1. Zr2PdSi2 (#71): TPSS (remark: doubtful: the average over energy may be far from the value at the Fermi level itself, and can even change the other way) electronic density of states near the Fermi level (within about 0.2 eV) 0.621 states/eV per atom
2. TaV7 (#139): GGA-PBEsol electronic density of states near the Fermi level (within about 0.2 eV) 1.689 states/eV per atom
3. Hg4SnS4Te (R3m): rev-vdW-DF2 (remark: doubtful) electronic density of states near the Fermi level (within about 0.2 eV) 0.266 states/eV per atom
4. Sr5CaCd4 (P4/mmm), +2% biaxial strain in the (001) plane, other dimensions held: GGA-PBEsol electronic density of states near the Fermi level (within about 0.2 eV) 0.833 states/eV per atom, E_strain 4.340 meV atom⁻¹, average in-plane stress (σ_xx + σ_yy)/2 (tensile > 0) 1.088 GPa